Simulation summary

* ordered Si$_{0.5}$Ge$_{0.375}$Sn$_{0.125}$ (Cm, monoclinic), (001) biaxial strain, ε = -2%: r2SCAN meta-GGA D(E) averaged from about 0.2 eV below to about 0.2 eV above E$_{F}$ 0.018 states/eV per atom, energy difference ΔE with respect to the unstrained lattice 8.356 meV/atom, average in-plane normal stress (+ tensile, − compressive) -2.926 GPa